[RPBE] silicon substituting for scandium at the Σ3 (112)[1-10] symmetric tilt grain boundary in L1_2 Al3Sc, one solute atom per 1.64 nm² (remark: not checked against measurements): segregation energy from a substitutional site in bulk Al3Sc (negative if bound) (most stable site) = -1.80 eV